Computed values

At the optB86b-vdW on r2SCAN geometries level, Ca impurity in tantalum carbide (Ta2C) (space group No. 164) (chemical-potential range limited by precipitation of the pure elements or by vacancies forming spontaneously, without other compounds as competing phases) (remark: the same calculation in r2SCAN missed its lab check) shows a Q (V_Ta mechanism, equilibrium, Ta-rich, from the most stable site) of 8.18 eV and an equilibrium Ea for Ta-vacancy-assisted diffusion from the ground-state site, C-rich of 7.19 eV.
According to DFT-r2SCAN, H at an O vacancy near the interface of a Hf0.5Zr0.5O2/SiO2 stack on Si(001) (0.1 Å into the amorphous SiO2 from interface 2, the first interface of SiO2 with Hf0.5Zr0.5O2) (remark: one site in one model; not checked against measurements) has an Eb,H (positive if bound) w.r.t. interstitial H 2.1 Å into amorphous SiO2 at EF = EV(Si) of 1.05 eV, a H dissociation energy to an interstitial site 2.1 Å into a-SiO2, EF at the silicon midgap (positive if bound) of 1.05 eV and a binding energy of H relative to an interstitial H 2.1 Å into the amorphous SiO2, EF at the conduction-band minimum of Si (positive = bound) of 0.94 eV.
According to binary-encounter-Bethe (BEB) theory on G0W0 levels//ωB97X-D3(BJ), gaseous Hf(OMe)3(OSiMe3) (name: trimethoxo(trimethylsiloxo)hafnium) (remark: not checked against measurements) has a k_ion (Maxwellian electrons, kBT = 2 eV) of 6.9e-16 m³/s, a k_ion (Maxwellian electrons, kBT = 3 eV) of 6.1e-15 m³/s, a k_ion (Maxwellian electrons, kBT = 5 eV) of 4.2e-14 m³/s and a k_ion (Maxwellian electrons, kBT = 10 eV) of 2.3e-13 m³/s.
At the PBEsol on HSE06 geometries level, Si incorporated on the Zr sublattice complexed with Si incorporated on the Zr sublattice in m-ZrO2 (charge -1, spin 1/2, about C1 symmetry, nucleus: Zr with 7 O at 2.03 to 2.31 Å, 5.79 Å from the atom with the most spin) (remark: not checked against measurements; this charge is never the stable one) shows a CQ(⁹¹Zr) of -26.2 MHz.
At the DD-RSH-CAM level, Na at an interstitial site in magnesium zinc oxide (MgZnO2) (space group No. 26) (ordered alloy) (remark: a lower state may be missing; this method missed its lab check) shows an upper limit of the stable charge-state range of 1 e and a q_min (lowest stable charge state) of 0.00 e.
At the RPBE//rev-vdW-DF2 level, the reaction NH3* → NH2* + H* on Ru(10-15) precovered with 1.2 DMPD per nm² (1.69 nm² cell, dmpd: 2,4-dimethylpentadienyl) (remark: not checked against measurements) shows a reaction energy with each species adsorbed separately of -0.49 eV.
According to r2SCAN + Landauer transport, Mn substituting for Al at the Σ5 (210)[001] symmetric tilt grain boundary in CsCl-type NiAl (2.73 solute atoms per nm²) (remark: this method missed its lab check on pure metals' clean boundaries; what a magnetic solute adds depends strongly on the functional; may not be converged) has a solute contribution to the specific grain boundary resistance of 0.112 fΩ m², an AR of 0.929 fΩ m², an average probability of electron reflection of 48.6 % and a Landauer–Büttiker conductance per unit area of 0.5230 ×10¹⁵ S/m².
At the HSE06 on r2SCAN+rVV10 geometries level, polar o-HfO2 with 6.25% of the cations replaced by Gd and 1.56% of the O sites left vacant as compensation (lattice-matched to the polar phase's (001) plane under -3% biaxial strain, own minimum-energy orientation, cation disorder from a single Hf30Gd2O63 SQS) (remark: not checked against measurements; 4f levels left out) shows an offset of the highest occupied level from that of the polar Pca2_1 film, aligned at the anions of -0.15 eV and a conduction band edge relative to that of the polar Pca21 film, with levels aligned at the anions of -0.07 eV.
At the optB88-vdW//rev-vdW-DF2 level, BH3 adsorbed on Rh(211) precovered with 1.7 hfac per nm² (1.78 nm² cell, hfac: hexafluoroacetylacetonate) (remark: the same calculation in rev-vdW-DF2 missed its lab check on clean surfaces; the layer has a lower arrangement that the search missed; the search may have missed a lower arrangement of the layer) shows a surface binding energy of the adsorbate, Eb (negative if bound) of -2.49 eV.
According to ωB97M(2) with measured sublimation enthalpies, the reaction 1/3 [CuCl]3(g) + 1/2 HCHO(g) → Cu(s) + 1/2 CO(g) + HCl(g) (remark: the same calculation in ωB97M-V missed its lab check) has a ΔHr at 298 K of 0.11 eV.
At the PBEsol ΔSCF on r2SCAN+rVV10 geometries level, a C atom (in C2H6Al; bonded to 3 H and Al, and to Zn of the surface) of reacted AlMe2Cl (split into C2H6Al (on F, O and Zn) and Cl (on Zn)) on fluorinated hexagonal (wurtzite) ZnO(10-10) with a surface F density of 11.9 nm⁻² (adsorbed at an areal density of 0.75/nm²) (remark: not checked against measurements; the surface is metastable, as it has a lower form; other products may be lower) shows a C 1s BE shift from the vapor-phase Me2AlCl value for C with bonds to 3 H and Al of 0.20 eV.
According to DFT-r2SCAN, a Zn atom (bonded to 4 O; 2.96 Å from the defect) at interstitial H (charge -1; as a hydroxyl; nearest metals Zn at 2.5 Å, Zn at 2.6 Å, Zn at 3.0 Å, Ga at 3.0 Å and Zn at 3.2 Å) in amorphous ternary oxide containing gallium and zinc in a mole ratio of 1 to 1 (remark: not checked against measurements; a learned potential made the glass; metals trap two of the electrons; without the cell's charged background, about 0.2 eV higher per unit of positive charge; with the core hole its sign may differ) has an initial-state Zn 1s core-level binding energy shift relative to the Zn average in the defect-free film of 0.01 eV and a change in the atom's initial-state Zn 1s binding energy on introducing the defect of 0.06 eV.
At the LAK with a full core hole on r2SCAN geometries level, an O atom (neighbours Ga at 1.79 Å (which has 4 O), Ga at 1.82 Å (4 O), Zn at 2.10 Å (5 O); 3.01 Å from the defect) at an O vacancy (charge +2; the missing O was bonded to 3 Ga; nearest metals Ga at 2.0 Å, Ga at 2.5 Å, Ga at 3.1 Å, Ga at 3.5 Å and Ga at 3.5 Å) in amorphous Ga-Zn oxide (Ga:Zn = 2:1) (1 eV broadening, energy scale calibrated to ZnO's measured peak) (remark: not checked against measurements; a learned potential made the glass) shows an O K-edge XAS peak cross-section (1st of 3 peaks) of 0.98 Mb, a cross section at the 2nd of 3 maxima in the O K-edge NEXAFS of 0.85 Mb and a photoabsorption cross-section σ at the 3rd of 3 O K-edge peaks of 0.34 Mb.
According to PBEsol on HSE06 geometries, Al incorporated on the Hf sublattice complexed with Y incorporated on the Zr sublattice in hafnium zirconium oxide (HfZrO4) (space group No. 7) (polar orthorhombic phase, Hf and Zr in alternate (001) planes, charge -1, spin 1/2, about C1 symmetry, nucleus: Hf with 7 O at 2.02 to 2.37 Å, 2.37 Å from the atom with the most spin) (remark: this charge is never the stable one; the isotropic part lacks core polarization) has a ¹⁷⁷Hf isotropic hyperfine parameter a_iso of -11.1 MHz and a dipolar ¹⁷⁷Hf hyperfine coupling constant T (A∥ = a_iso + 2T) of -0.30 MHz.
At the r2SCAN-D4//ωB97X-D3(BJ) level, the gas-phase ion-pair formation e⁻ + LaCl3(py) → LaCl2(py)⁺ (rearranged) + Cl⁻ + e⁻ (py: pyridine) (remark: not checked against measurements) shows a thermochemical threshold at 0 K of 6.80 eV.
At the transition-state theory on rev-vdW-DF2//r2SCAN+rVV10 level, the etch step *RuF + *F → RuF2(g) (the Ru is an adatom, and takes F from the terrace) on RuAl(110) with 1.0 F per nm² on its terrace (lateral cell area of 1.00 nm²) (remark: not checked against measurements; its electronic state is in doubt; r2SCAN+rVV10's magnetism here may be an artefact; the products lie above the transition state) shows a log10[k(25 °C)/s⁻¹] for crossing the barrier of -3.9, a log10[k(250 °C)/s⁻¹] for crossing the barrier of 3.1 and a log10[k(600 °C)/s⁻¹] for crossing the barrier of 6.7.
According to ωB97X-D3(BJ), the transition state of the gas-phase protolysis MoO2(acac)2 + (CH3)3CNH2 → MoO2((CH3)3CNH)(acac) + Hacac (singlet path; Hacac: acetylacetone (enol), acac: acetylacetonate) has an imaginary frequency magnitude of 76 cm⁻¹ and a sum of Hirshfeld atomic charges Σq over the fragment from reactant 1 of -0.02 e.
According to DFT-HSE06, interstitial O near the interface of amorphous HfO2 on amorphous In3GaZn2O8 (5.4 Å into the amorphous In3GaZn2O8 from interface 2, bonded to 2 O at charge +2, bonded to 2 In + 1 Zn at charge -2) (remark: one site in one model; the defect moves or rebonds away from this site; its depth differs with its charge) has a net spin magnetic moment in charge state -1 of 1 Bohr magnetons, a shortest bond length of the O atom, to Zn, charge state -1 of 1.953 Å, a net atomic charge on the O atom from IAO population analysis, charge state -1 of -0.93 e and a maximum Hirshfeld spin moment on a single atom (O), charge state -1 of 0.47 Bohr magnetons.
At the HISS level, Re incorporated on the Mg sublattice in magnesium oxide (MgO) (space group No. 225) (overall spin moment 2 μB when the defect charge is +3, 3 μB when it is +2) (remark: the carrier changes its orbital on the way; from an extrapolated curve; such barriers missed their lab check, and real ones can be far lower) shows a classical activation energy for hole capture at charge +2, from the CC diagram of 0.01 eV.
According to DFT-r2SCAN, a Zn atom (bonded to 4 O at 1.89 to 2.11 Å) in a-InGaZnO4 model prepared by cooling at 3 K/ps (no defects, quench #6) (remark: such values missed their lab check; a learned potential made the glass; the sign means little, as η is near 1) has an electric quadrupole interaction constant C_Q(⁶⁷Zn) of -27.2 MHz and an asymmetry parameter η of the electric field gradient tensor of 0.98.
At the transition-state theory on HSE06-D3(BJ)//r2SCAN+rVV10 with a ωB97M-V cluster correction level, the reaction GeH3SiH3(g) → GeH2SiH3* + H* (dissociative adsorption) at the two atoms of one dimer (bare Ge and bare Ge) on otherwise H-covered Ge(001)-2×1 (2.56 nm² cell) (remark: r2SCAN+rVV10 missed its lab check on barriers) shows a decadic logarithm of the rate per available site in 1/s, from the gas phase over the barrier, at 1 Torr and 300 °C of 0.1, a decadic logarithm of the rate per available site in 1/s, from the gas phase over the barrier, at 1 Torr and 400 °C of 0.3, a decadic logarithm of the rate per available site in 1/s, from the gas phase over the barrier, at 1 Torr and 500 °C of 0.5, a log10 of the rate constant in s⁻¹ from the adsorbed state at 300 °C of 6.0, a log10 of the rate constant in s⁻¹ from the adsorbed state at 400 °C of 6.9 and a log10 of the rate constant in s⁻¹ from the adsorbed state at 500 °C of 7.6.
According to r2SCAN on r2SCAN+rVV10 geometries, a surface Si atom (bonded to 3 N, and to F of the adsorbate; 0.2 Å below the adsorbate-free surface's top heavy atom) beside the adsorbed product of the step WF5* → WF4* + F* (earlier: WF6 dissociates at its bond to F) on bare (0001) β-Si3N4 (adsorbed at an areal density of 0.67/nm²) (remark: the surface is metastable, as it has a lower form; the product may have lower forms) has a ground-state Bader charge of Si of 3.11 e and a Q_Bader of Si (final state, incl. core-hole charge) of 3.13 e.
According to PBEsol ΔSCF on HSE06 geometries, a Ga atom (bonded to 3 N at 1.96 to 2.00 Å; 1.9 Å from the defect's centre; 3.5 Å into the Al0.25Ga0.75N from the interface at the N face (000-1) of GaN) at an N vacancy (charge 0; spin moment 1 μB; 4.1 Å into the Al0.25Ga0.75N from the interface at the N face (000-1) of GaN) in a stack of pseudomorphic Al0.25Ga0.75N/GaN(0001) (remark: atoms' shifts narrowly missed their lab check; one small model of the interface; the alloy is an ordered stand-in) has a Ga 2p core-level shift in the initial-state approximation, with respect to the same atom in the absence of the defect of 0.31 eV and a final-state (screening) contribution to the Ga 2p binding energy shift relative to the same atom in the defect-free structure of -0.60 eV.
At the r2SCAN ΔSCF level, N on O's site next to Zr on Hf's site in monoclinic HfO2 (space group P21/c) (charge -1, on the O site with 4 Hf at 2.14 to 2.25 Å, atom: Zr with 6 O at 2.06 to 2.28 Å and 1 N at 2.17 Å, part of the defect) (remark: such values missed their lab check, which had only other elements) shows a Zr 3d core-level binding energy shift relative to substitutional Zr on the Hf site in charge state 0 of -0.70 eV, an initial-state term of ΔEB(Zr 3d) (reference: Zr on the Hf site, defect charge 0) of -0.57 eV and a final-state screening term in ΔEB(Zr 3d) relative to Zr_Hf(q = 0) of -0.13 eV.